Q: What does PBEsol give for H diffusion along the Σ19 (116)[1-10] symmetric tilt grain boundary in bcc Mo (remark: the same calculation in r2SCAN missed its lab check)?
A: The segregation energy from its most stable site in bulk Mo (negative if bound) is -0.98 eV.